Within ωB97X-D3(BJ), gaseous ZrCl4(AsH3)⁻ (doublet, anion of: (arsine)tetrachlorozirconium) is found to have a largest Cl-Zr-Cl angle of 135 degrees.